Simulation summary

formula & space group & functional & elastic constant C44 [GPa] & polycrystalline Poisson's ratio ν (Hill average) & longitudinal sound velocity v_l (polycrystalline) [km/s] & speed of sound (shear waves, polycrystal) [km/s] & Debye temperature Θ_D from the average sound velocity [K] \\
\hline
Cd4S7Zn3 & R3m & PET-OMat-S (machine-learned potential) & 19.38 & 0.329 & 4.470 & 2.258 & 263.0 \\